gaseous Mg(vinyl)2⁺, doublet, cation of: divinylmagnesium; ωB97X-D3(BJ); E_ZPE 2.180 eV
gaseous MnCl2⁻, quintet, anion of: manganese dichloride; ωB97X-D3(BJ); E_ZPE 0.053 eV
gaseous Si(O)HBr, name: bromohydridooxosilicon; ωB97X-D3(BJ); E_ZPE 0.353 eV
gaseous AlF3(CO)⁺, doublet, in loosely held pieces, cation of: carbonyltrifluoroaluminium; ωB97X-D3(BJ) (remark: DFT may falsely share the charge between the ion's pieces); E_ZPE 0.393 eV; lowest harmonic vibrational frequency 57 cm-1; ω_max (harmonic) 2235 cm-1
gaseous ZnCl(NiPr2), name: chloro(diisopropylamido)zinc; ωB97X-D3(BJ); E_ZPE 5.346 eV
gaseous norbornadiene⁺, doublet, cation of: bicyclo[2.2.1]hepta-2,5-diene; ωB97X-D3(BJ); E_ZPE 3.526 eV
gaseous FeH2(CO)4⁺, quartet, rearranged, cation of: tetracarbonyldihydridoiron; ωB97X-D3(BJ) (remark: a ground state's spin is unsure); E_ZPE 1.412 eV
gaseous TaF2(NH2)⁻, doublet, anion of: amidodifluorotantalum; ωB97X-D3(BJ); E_ZPE 0.751 eV; lowest harmonic vibrational frequency 126 cm-1; ω_max (harmonic) 3582 cm-1
gaseous SiMe2(NEt2)⁺, singlet, cation of: (diethylamido)dimethylsilicon; ωB97X-D3(BJ); E_ZPE 5.875 eV
gaseous AgCl(CNMe)⁺, doublet, cation of: chloro(methyl isocyanide)silver; ωB97X-D3(BJ); E_ZPE 1.313 eV; lowest harmonic vibrational frequency 18 cm-1; ω_max (harmonic) 3198 cm-1
gaseous Hf(MeCp)2Me⁺, singlet, cation of: methylbis(methylcyclopentadienyl)hafnium; ωB97X-D3(BJ); E_ZPE 7.104 eV
gaseous TaEt⁻, quartet, anion of: ethyltantalum; ωB97X-D3(BJ); E_ZPE 1.675 eV; lowest harmonic vibrational frequency 121 cm-1; ω_max (harmonic) 3084 cm-1
gaseous Ta(vinyl)F4, name: tetrafluoro(vinyl)tantalum; ωB97X-D3(BJ); E_ZPE 1.394 eV
gaseous PH(OH)⁻, singlet, anion of: hydrido(hydroxo)phosphorus; ωB97X-D3(BJ); E_ZPE 0.568 eV
gaseous SiH2(OMe2)⁻, doublet, in loosely held pieces, anion of: (dimethyl ether)dihydridosilicon; ωB97X-D3(BJ); E_ZPE 2.516 eV
gaseous AlCl3(py)⁻, doublet, anion of: trichloro(pyridine)aluminium; ωB97X-D3(BJ); E_ZPE 2.530 eV
gaseous TiF4(C2H4)⁻, doublet, in loosely held pieces, anion of: (ethylene)tetrafluorotitanium; ωB97X-D3(BJ); E_ZPE 1.632 eV
gaseous CF3SO3H⁻, doublet, in loosely held pieces, anion of: trifluoromethanesulfonic acid; ωB97X-D3(BJ); E_ZPE 0.976 eV
gaseous GaEt⁺, doublet, cation of: ethylgallium; ωB97X-D3(BJ); E_ZPE 1.719 eV; lowest harmonic vibrational frequency 150 cm-1; ω_max (harmonic) 3181 cm-1
gaseous ZnCl(NMe2)⁻, doublet, anion of: chloro(dimethylamido)zinc; ωB97X-D3(BJ); E_ZPE 2.207 eV
gaseous Nb(OEt)5⁻, doublet, anion of: pentaethoxoniobium; ωB97X-D3(BJ); E_ZPE 9.550 eV
gaseous MoEt⁺, quintet, rearranged, cation of: ethylmolybdenum; ωB97X-D3(BJ); E_ZPE 1.724 eV; lowest harmonic vibrational frequency 249 cm-1; ω_max (harmonic) 3205 cm-1
gaseous SiH2(NHtBu)2, name: bis(tert-butylamino)silane (BTBAS); ωB97X-D3(BJ); E_ZPE 8.087 eV
gaseous Rh(acac)3⁺, doublet, cation of: tris(acetylacetonato)rhodium; ωB97X-D3(BJ); E_ZPE 9.322 eV
gaseous RuO(OH)⁺, singlet, cation of: hydroxooxoruthenium; ωB97X-D3(BJ); E_ZPE 0.450 eV
gaseous GeCl4(py), name: tetrachloro(pyridine)germanium; ωB97X-D3(BJ); E_ZPE 2.661 eV
gaseous HOI⁺, doublet, cation of: hypoiodous acid; ωB97X-D3(BJ); E_ZPE 0.344 eV
gaseous PbI2⁻, doublet, anion of: lead diiodide; ωB97X-D3(BJ); E_ZPE 0.020 eV
gaseous SnBrI3⁺, doublet, cation of: bromotriiodotin; ωB97X-D3(BJ); E_ZPE 0.079 eV; lowest harmonic vibrational frequency 40 cm-1; ω_max (harmonic) 318 cm-1
gaseous CdH⁻, singlet, anion of: cadmium monohydride; ωB97X-D3(BJ); E_ZPE 0.054 eV; harmonic vibrational frequency 870 cm-1
gaseous OsBr4⁻, quartet, anion of: osmium tetrabromide; ωB97X-D3(BJ); E_ZPE 0.084 eV; lowest harmonic vibrational frequency 21 cm-1; ω_max (harmonic) 254 cm-1
gaseous SnCl2I⁺, singlet, cation of: dichloroiodotin; ωB97X-D3(BJ); E_ZPE 0.089 eV